{"formula": "gas-phase reaction Fe(triaz)3 → Fe(triaz)2 + triaz", "case": "triaz: 1,3-diisopropyltriazenido", "xc": "a collision-limit estimate on PBE0-D3(BJ)", "remark": "not checked against measurements; the functionals disagree widely; a ground state's spin is unsure; at the collision or kT/h limit", "upper limit of log10 k∞ (k∞ in s⁻¹) at 400 °C": 13.1}
{"formula": "gas-phase reaction Sb(vinyl)Cl2 → SbCl2 + vinyl", "xc": "a collision-limit estimate on ωB97M-V//PBE0-D3(BJ)", "remark": "not checked against measurements", "upper limit of log10 k∞ (k∞ in s⁻¹) at 200 °C": -11.2, "upper limit of log10 k∞ (k∞ in s⁻¹) at 300 °C": -6.0, "upper limit of log10 k∞ (k∞ in s⁻¹) at 400 °C": -2.3}
{"formula": "gas-phase reaction ZnHBr → ZnH + Br", "xc": "a collision-limit estimate on ωB97M(2)//PBE0-D3(BJ)", "remark": "not checked against measurements", "upper limit of log10 k∞ (k∞ in s⁻¹) at 200 °C": -28.2, "upper limit of log10 k∞ (k∞ in s⁻¹) at 300 °C": -20.5, "upper limit of log10 k∞ (k∞ in s⁻¹) at 400 °C": -15.1}
{"formula": "gas-phase reaction SiEt3 → SiEt2 + Et", "xc": "a collision-limit estimate on r2SCAN-D4//PBE0-D3(BJ)", "remark": "not checked against measurements", "upper limit of log10 k∞ (k∞ in s⁻¹) at 200 °C": -8.4, "upper limit of log10 k∞ (k∞ in s⁻¹) at 300 °C": -3.5, "upper limit of log10 k∞ (k∞ in s⁻¹) at 400 °C": 0.0}